First-principles data

ScAuAl [P-62m], on the lattice of ScAuIn by DFT-PBEsol => near-Fermi-level density of states (DOS, window half-width ≈ 0.2 eV) 0.352 states/eV per atom
tetragonal CeSF [P4/nmm] by DFT-PBEsol => spin polarization P close to the Fermi level 95.60 %, highest spin moment of any atom 0.867 Bohr magnetons